{"compound": "Pb2SnSeTe2", "space_group": "P-3m1, trigonal", "method": "PET-OMat-S (machine-learned potential)", "elastic modulus C44 [GPa]": 34.31, "Poisson's ratio (Hill)": 0.289, "polycrystalline longitudinal sound velocity [km s⁻¹]": 3.044, "vt (polycrystal) [km s⁻¹]": 1.658, "θD^el [K]": 172.0}
{"compound": "SiC3", "space_group": "R3m, rhombohedral", "system": "under biaxial strain of +1.5% in the (0001) plane", "method": "MEAM (force field)", "strain energy [meV atom⁻¹]": 6.323, "mean in-plane stress σ∥ (positive = tensile) [GPa]": 9.020}